Within PW91, Zr2Sn3Al3 [P-4m2] is found to have a calculated band gap of 0.00 eV. PbCaTi2O6 [Cmcm] was studied in HSEsol, where its calculated band gap equals 2.21 eV. Within PBE+D3(BJ), ReTiS₂Se₂ [P6̄m2] (at 6 GPa) is found to have a calculated band gap of 0.00 eV. Within PBE+D3(BJ), SnZrSSe₃ [P3m1] (+1% biaxial strain in the (0001) plane) is found to have a calculated band gap of 0.38 eV. Within DFT (PBEsol), Pb₃SSe₂ [P3̄m1] is found to have a calculated band gap of 0.17 eV. Ge4S2SeTe [Pm] was studied in GW (G0W0 from PBE), where its calculated band gap equals 0.96 eV. CdSi₂ [R3̄m] was studied in r2SCAN meta-GGA, where its calculated band gap equals 0.00 eV. LaMnO3 [Pnma] (+1.6% biaxial strain in the (001) plane, other dimensions held) was studied in DFT (PBEsol), where its calculated band gap equals 0.00 eV. As measured, unstrained LaMnO3 (orthorhombic perovskite, Pnma) has an optical gap of 1.1 eV (approximate).